crystal  case  theory  remark  C_Q(⁷¹Ga) [MHz]
amorphous InGaZnO4 (cooled at 270 K/ps)  Ga atom (bonded to 5 O at 1.90 to 2.00 Å), defect-free, quenched sample 8  LAK on r²SCAN geometries  such values missed their lab check; a learned potential made the glass  16.1